Simulation summary

crystal	symmetry	case	functional	smallest-magnitude principal value of the ¹³C hyperfine tensor [MHz]	middle principal component of the carbon-13 HFC tensor (ordered by magnitude) [MHz]	largest-magnitude principal value of the ¹³C hyperfine tensor [MHz]	core spin-polarisation contribution to the ¹³C Fermi contact term [MHz]
4H-silicon carbide	-	Ge–B complex (Ge_Si–B_Si), 4H polytype, charge 0, spin 1/2, on the hexagonal site of Si and the hexagonal site of Si, about C1 symmetry, nucleus: C with 4 Si at 1.88 to 1.89 Å, 2.96 Å from the atom with the most spin	HSE06	8.48	8.73	22.7	-4.91
cubic C (carbon)	Fd-3m	substitutional Hg impurity, charge +1, spin 3/2, about Td symmetry, nucleus: C with 4 C at 1.54 to 1.56 Å, 2.56 Å from the atom with the most spin, mean of 12 alike	HSE06	2.53	3.68	3.73	-0.65